Q: What does PBEsol give for trigonal Ge2 Sn1 Te3 [#164] (+1.5% strain applied along the [11-20] axis)?
A: The ΔE vs. the undeformed cell is 1.411 meV/atom and the uniaxial stress σ (positive in tension) is 1.098 GPa.

Q: What does LDA give for tetragonal Ag3 Cu1 Ni2 Sn2 [#115]?
A: The D(E) averaged from about 0.2 eV below to about 0.2 eV above E_F is 0.462 states/eV per atom.

Q: What does r2SCAN give for trigonal Mn1 N2 Sn1 [#156]?
A: The magnetization M is 0.7 μ_B/atom.

Q: What does PBEsol give for cubic Fe3 Sn1 [#225]?
A: The bulk elastic modulus is 172 GPa.

Q: What does PET-OMat-S (machine-learned potential) give for tetragonal As3 Ga2 Tl1 [#119]?
A: The formation enthalpy is -0.2 eV per atom.

Task: estimate the r2SCAN result for tetragonal C2 Ca3 Cd2 Hf3 [#115].
Answer: lattice constant a 4.673 Å, c lattice constant 9.705 Å, crystal density 7.087 g/cm³, mean NN distance 2.511 Å, shortest C–X distance (X in the first shell) 2.180 Å and maximum distance from C to its first-shell neighbors 2.673 Å

Q: What does r2SCAN+D3(BJ) give for trigonal S1 Se1 Ti1 [#164]?
A: The average volume per atom is 20 Å3/atom.

Q: What does PBEsol give for HfSi5C6 [P3m1]?
A: The m_e* is 0.94 m_e.

Task: estimate the PBE result for hexagonal Al1 Au2 Mg1 [#194] (-1% strain applied along the [0001] axis) (remark: doubtful: the k-mesh, or the interpolation on it, may be too coarse).
Answer: D(E) averaged from about 0.2 eV below to about 0.2 eV above E_F 0.219 states/eV per atom

Q: What does Stillinger-Weber (force field) give for Cd4HgSe5 [R3m]?
A: The c44 is 25.83 GPa.

Q: What does PBE give for a sheet of SnMoSe3S (remark: doubtful)?
A: The WF is 5.6 eV.

Task: estimate the PET-OMat-S (machine-learned potential) result for chalcopyrite AgGaS2 (+2% (001) biaxial strain).
Answer: lowest optical phonon frequency at Γ (imaginary shown as negative) 37.72 cm-1